Within r2SCAN-L, Mn3Nb2Pd in P63/mmc is found to have an electronic density of states near the Fermi level (within about 0.4 eV) of 0.975 states/eV per atom.
Within vdW-DF2, Co3CuZr8 in C222 (-0.5% biaxial strain in the (010) plane) is found to have an electronic density of states near the Fermi level (within about 0.4 eV) of 1.362 states/eV per atom, a strain energy Es of 0.288 meV/atom and an average in-plane stress (σxx + σyy)/2 (tensile > 0) of -0.391 GPa.
Within TASK, Al3Ge3Ir2Rh4 in Pmmm is found to have an electronic density of states near the Fermi level (within about 0.4 eV) of 0.306 states/eV per atom.
Within TPSS, As6MoTaW4 in P3m1 is found to have an electronic density of states near the Fermi level (within about 0.4 eV) of 0.979 states/eV per atom.
Within BLYP, NiTa5 in P63/mmc is found to have an electronic density of states near the Fermi level (within about 0.4 eV) of 0.937 states/eV per atom.
CuO3V in Im-3 (-1% biaxial strain in the (001) plane) was studied in DFT (PBEsol), where its electronic density of states near the Fermi level (within about 0.4 eV) equals 0.507 states/eV per atom, its strain energy Es equals 3.193 meV/atom and its average in-plane stress (σxx + σyy)/2 (tensile > 0) equals -4.956 GPa.
Ca2CoNi3 in C2/m (+3.6% uniaxial strain along [010], other dimensions held) was studied in hybrid DFT (HSE06), where its electronic density of states near the Fermi level (within about 0.4 eV) equals 0.331 states/eV per atom, its near-EF spin polarization equals -18.03 % and its maximum atom-resolved spin moment equals 1.933 μB.
Within hybrid DFT (HSE06), ordered Ir2Si0.5Ge0.5 in Pmn21 (on the lattice of Co4SiGe) is found to have an electronic density of states near the Fermi level (within about 0.4 eV) of 0.276 states/eV per atom.
In3B3N4As2 in Amm2 was studied in vdW-DF-cx (remark: doubtful), where its electronic density of states near the Fermi level (within about 0.4 eV) equals 0.190 states/eV per atom.
Within DFT (LDA), Hf3S2SeTaTe5 in Pm (+3% biaxial strain in the (010) plane) is found to have an electronic density of states near the Fermi level (within about 0.4 eV) of 0.411 states/eV per atom.
Within DFT (r2SCAN), CCrN2V2 in Fmmm (remark: doubtful) is found to have an electronic density of states near the Fermi level (within about 0.4 eV) of 0.514 states/eV per atom and a maximum atom-resolved spin moment of 1.958 μB.
Within DFT (r2SCAN), Co6Nb6Ta in R-3m (+0.75% biaxial strain in the (10-10) plane) is found to have an electronic density of states near the Fermi level (within about 0.4 eV) of 1.021 states/eV per atom, a strain energy Es of 2.007 meV/atom and an average in-plane stress (σxx + σyy)/2 (tensile > 0) of 3.180 GPa.